Calculated properties

1. Lu1 O4 Y1 (space group #8): HSE atomic volume 12.5 Å³/atom
2. chalcopyrite CuGaSe2 (space group #122), Au replacing Cu (AuCu), substitution level 1/10: r²SCAN calculated largest gap near EF 0.477 eV, calculated energy separation between the highest filled and lowest empty states 0.477 eV; vs experiment: undoped CuGaSe2 (chalcopyrite, I-42d): band gap = 1.7 eV
3. ordered Hf1.5Ti1.5Si2 (space group #38): MS2 (remark: doubtful: it includes the strain energy of another functional's geometry) E_mix (ref. Hf3Si2 and Ti3Si2, both P4/mbm) 32.37 meV atom⁻¹
4. ordered Al1.5In0.5Cu (space group #42): r²SCAN mass density 5.693 g/cm^3, mean nearest-neighbor separation 2.564 Å, unit-cell parameter a 4.957 Å, unit cell dimension b 8.780 Å, lattice parameter c 8.656 Å, average distance from Al to its 15 nearest neighbors 2.995 Å
5. In1 O4 Pd2 (space group #88), neutral vacancy on the In sublattice (VIn), 28-atom supercell: GGA-PBEsol electronic density of states near the Fermi level (within about 0.4 eV) 0.614 states/eV per atom
6. VPd2NiGe2 (space group P21/m), (100) surface, 18.6 Å film: GGA-PBEsol electron work function 4.66 eV
7. zinc-blende InSb (space group F-43m): r2SCAN0 calculated largest gap near EF 1.190 eV, calculated energy separation between the highest filled and lowest empty states 1.190 eV; vs experiment: band gap = 0.17 eV (sphalerite, 300 K, direct)
8. Nb1 Ti1(110) surface (space group #123), film thickness 7.2 Å: r²SCAN surface formation energy 2.17 J/m²
9. Mg2 Pb3 S3 Se2(11-20) surface (space group #160), film thickness 4.0 Å: HSE calculated energy band gap 3.12 eV
10. Hf1 S2, Se replacing S (SeS) in a sheet, substitution level 1/24: PBE0@PBE E_vac − E_CBM 4.39 eV
11. Ag1 Ca1 Ga4(110) surface (space group #12), film thickness 10.2 Å: r²SCAN (remark: doubtful: the cells may differ in a second way, such as a distortion that only some of them made, so their differences needn't come from the stated change) electron work function 4.09 eV
12. ordered ZnSe0.5Te0.5 (space group #122): SG4 direction-averaged hole mass mh (harmonic mean) 0.227 m0, isotropic shear modulus μ (Hill approximation) 25.12 GPa, aggregate Young's modulus Y (VRH) 65.74 GPa, elastic tensor component C11 78.43 GPa, elastic tensor component C12 46.48 GPa, elastic tensor component C13 46.81 GPa
13. B1 Li1 Mg1 N2 (space group #119), neutral vacancy on the Mg sublattice (VMg), 45-atom supercell: LDA calculated largest gap near EF 2.613 eV, calculated energy separation between the highest filled and lowest empty states 0.000 eV
14. Co4 P1 Si3 Y2 (space group #99), neutral vacancy on the Y sublattice (VY) (next to 8 Co, 4 P and 4 Si), 40-atom supercell: GGA-PBEsol (remark: doubtful) total spin moment ms of the cell 0.980 μ_B, maximum site-projected spin moment 0.129 μ_B
15. Gd1 Pd1 Sb1 (space group #186): HSE total magnetic moment per atom 2.34 μB/atom
16. V4Cr3 (space group Cm), (010) surface, 4.3 Å film: r²SCAN surface formation energy 3.31 J/m²
17. Ge1 Ni5 Si1 (space group #123), Sn replacing Ge (SnGe), substitution level 1/4: r²SCAN substitution energy E_sub 0.47 eV
18. Ca1 Ir1 Mg2 (space group #63), Ag replacing Mg (AgMg), substitution level 1/16: optB88-vdW electronic density of states near the Fermi level (within about 0.4 eV) 0.420 states/eV per atom
19. Ta2NbWRu2 (space group Cmmm), (100) surface, 4.4 Å film: HISS electron work function 4.50 eV
20. Cu1 Pt2 Zn1 (space group #123), Li replacing Cu (LiCu), substitution level 1/8: HSE electronic density of states near the Fermi level (within about 0.4 eV) 0.282 states/eV per atom
21. V6Au, (10-10) film, about 10 Å thick ({541} on the underlying cubic axes): BEEF-vdW electron work function 4.42 eV
22. Pt1 Rh1 Sc1 Y1 (space group #99), neutral antisite Sc on the Y sublattice (ScY), 32-atom supercell: HSE electronic density of states near the Fermi level (within about 0.4 eV) 0.440 states/eV per atom
23. Al1 Hf4 P1 (space group #124): r²SCAN electronic density of states near the Fermi level (within about 0.4 eV) 0.561 states/eV per atom
24. Au5 Cu3 Sn8 (space group #156), neutral N interstitial defect (N_i), 48-atom supercell, elemental reference states: GGA-PBEsol ΔEf 2.11 eV